crystal; symmetry; theory; remark; energy of formation [eV per atom]
Hf4Te3Se5; Pm, no. 6; MS-B86bl; doubtful: it includes the strain energy of another functional's geometry; -1.0